Calculated properties

CH₂CH₂OH adsorbed on the Mo(110) surface precovered with 3.6 × 10^14 PF₃/cm² (surface cell area 1.12 nm²) was studied in rev-vdW-DF2, where its intramolecular O–H bond length of the adsorbed species equals 0.98 Å.